{"formula": "HfV3C2N2", "sg": "Pmmm", "xc": "GGA-PBEsol", "elastic-constant Debye temperature TD [K]": 723.1}
{"formula": "rhombohedral Li-Sn-Bi compound LiSnBi", "sg": "R3̄m", "xc": "SevenNet-0 (machine-learned potential)", "bulk modulus K [GPa]": 32}